1. IrMn3Nb2 [P6_3/mmc], neutral Mn on the Nb site, 36-atom simulation cell: r2SCAN+rVV10 (remark: doubtful: the moment doesn't fit the electron count, so bands are partly filled on this k-mesh) net spin moment of the cell 37.12 μB, largest spin moment on one atom 3.763 μB
2. double perovskite Ba2CdWO6 [Fm-3m], Li substituting for Cd, 1 in 4: DFT (LDA) (remark: doubtful: the moment doesn't fit the electron count, so bands are partly filled on this k-mesh) net spin moment of the cell 0.820 μB, largest spin moment on one atom 0.031 μB